Computed values

formula	system	theory	remark	monolayer 2D elastic constant C11 [N/m]	monolayer 2D elastic constant C12 [N/m]
parallel MoSi$_{2}$N$_{4}$ bilayer with the top layer sliding from AbBcBbA BcCaCcB to AbBcBbA CaAbAaC stacking	under +4% biaxial strain, stacking listed bottom to top, anions in uppercase	LDA	not checked against measurements	434.7	99.7